First-principles data

## lanthanum cobalt silicide La2CoSi2 (C2/m, monoclinic)
r²SCAN results
states at the Fermi level: 0.35 per eV per atom